DFT results

formula, symmetry, functional, conduction-band effective mass [m_e]
rhombohedral KRa₂Ni₂F₉, "R3m, no. 160", r2SCAN+U, 10.00